First-principles data

formula  symmetry  theory  remark  computed band gap [eV]
Ga3AsSb2  Imm2  revPBE+D3(BJ)  doubtful: the gap is so narrow that the bands may be crossed or inverted  0.10